{"formula": "zinc-blende Si₀.₅Ge₀.₅", "sg": "#216", "case": "H-O pair (Hᵢ–Oᵢ), an ordered alloy, charge 0, spin 1/2, about Cs symmetry, nucleus: Ge with 4 Si at 2.40 Å, 3.85 Å from the atom with the most spin", "xc": "PBEsol on HSE06 geometries", "remark": "this charge is never the stable one; the isotropic part lacks core polarization", "a_iso(⁷³Ge) [MHz]": -17.6, "⁷³Ge axial hyperfine parameter b (defined by A∥ = a + 2b) [MHz]": -2.26}
{"formula": "diamond-cubic Ge", "sg": "#227", "case": "divacancy (V2) (V_Ge–V_Ge), at the measured lattice, charge -2, spin 1, about C2h symmetry, nucleus: Ge with 4 Ge at 2.45 to 2.49 Å, 2.49 Å from the atom with the most spin, mean of 4 alike", "xc": "HSE06", "remark": "the ground state is unsure; probably depends on the cell's size; the isotropic part lacks core polarization", "a_iso(⁷³Ge) [MHz]": -4.38, "⁷³Ge axial hyperfine parameter b (defined by A∥ = a + 2b) [MHz]": -0.68}
{"formula": "α-quartz GeO2", "sg": "P3121", "case": "vacancy of O next to a vacancy of O, charge +1, spin 1/2, about C1 symmetry, nucleus: Ge with 4 O at 1.70 to 1.92 Å, part of the defect, 4.74 Å from the atom with the most spin", "xc": "HSE06", "remark": "this charge is never the stable one; the isotropic part lacks core polarization", "a_iso(⁷³Ge) [MHz]": 0.03, "⁷³Ge axial hyperfine parameter b (defined by A∥ = a + 2b) [MHz]": -0.03}